First-principles data

HSE06 run on alpha-quartz SiO₂, As_O defect finished: d_min(As–O), q = +1 = 2.11 Å, displacement of As from the lattice site in charge state +1 = 1.11 Å, d_min(As–Si), q = 0 = 2.23 Å, displacement of As from the lattice site in charge state 0 = 0.83 Å, d_min(As–Si), q = -1 = 2.18 Å, displacement of As from the lattice site in charge state -1 = 0.87 Å
r2SCAN run on tetragonal BaTiO₃, As_O defect, at the 1b Wyckoff position with 2 Ti nearest neighbours, average distance 2.05 Å (remark: the perfect host is probably unstable at 0 K; this charge state isn't settled) finished: d_min(As–O), q = +1 = 1.95 Å, displacement of As from the lattice site in charge state +1 = 0.18 Å